DFT results

CsCl-type NiAl Σ3 (111)[1-10] symmetric tilt boundary with Co replacing Ni, 7.04 solute atoms/nm²; LDA + Landauer transport (remark: the same calculation in r2SCAN missed its lab check on pure metals' clean boundaries; what a magnetic solute adds depends strongly on the functional; the functionals differ on the solute's moment; may not be converged; its magnetic state is unsure); RA_doped − RA_clean 0.231 fΩ m²; areal resistance 0.909 fΩ m²; average reflection probability R 49.7 %; Landauer conductance per unit cross-sectional area 0.5463 ×10¹⁵ S/m²